DFT results

With CCSD(T)//ωB97X-D3(BJ), we obtain for the gas-phase dissociation disilazane → SiH3NHSiH2 + H (remark: not checked against measurements) a 0 K bond dissociation energy of 3.88 eV.

With PBE0-D3(BJ)//ωB97X-D3(BJ), we obtain for the gas-phase dissociation NbOF3 → NbF3 + O (remark: not checked against measurements; a ground state's spin is unsure) a 0 K bond dissociation energy of 7.56 eV.